Simulation summary

Formula  Symmetry  System  Method  Result  expt.
tetragonal MgB4O6F2  P41212  -  HSE06  calculated Eg^dir 8.81 eV  -
cubic Cu3Mo  Fm-3m  -  r2SCAN  ρ 9.46 g/cm^3; energy relative to competing phases 364 meV/atom; E_coh 3.96 eV per atom; total DOS at the Fermi energy 0.72 per eV per atom  -
LaMnGa3  Pm-3m  j: 0.82, double counting: fixed, bands: pbesol, kelvin: 600  PBEsol+DMFT at 600 K with J = 0.82 eV and a fixed double counting  percentage of magnetic-ion-derived states at the poorer edge of the DMFT gap Eg, reported as 0 if Eg is zero or set by a wide band 0.00 %  -
hexagonal CoMn3Ge2  P-6m2  -  r2SCAN  volume per atom 13.6 Å³/atom  -
trigonal Hf2PS2  P-3m1  -  r2SCAN+rVV10  magnetic moment per atom 0.00 μB per atom  -
tetragonal Cu2GeO4  I41/a  transition: Néel  HSE06 fit to orders  HSE06 Weiss constant from a fit to ordered spin states -101 K  Cu2GeO4 (spinel, I41/amd): Curie-Weiss temperature -89 K
rhombohedral Ti9N  R-3m  double counting: fixed, bands: pbesol, kelvin: 600  PBEsol+DMFT at 600 K with a fixed double counting, paramagnetic  PM-state E_gap (DMFT) 0.0 eV; m*/m_DFT from DMFT 1.29; γ per formula unit (DMFT) 45.9 mJ/(mol K²); largest long-lived local moment along one axis in paramagnetic DMFT 0.28 Bohr magnetons; largest instantaneous local magnetic moment along one axis from DMFT 1.72 Bohr magnetons  -
orthorhombic GeVO4  Cmmm  -  HSE06  calculated Eg^dir 2.98 eV  -